First-principles data

PBEsol+SOC predicts that HfTiNi2Ge4 [P4mm, No. 99] (at 10 GPa) has a density of states within about 0.2 eV of the Fermi energy of 0.649 states/eV per atom.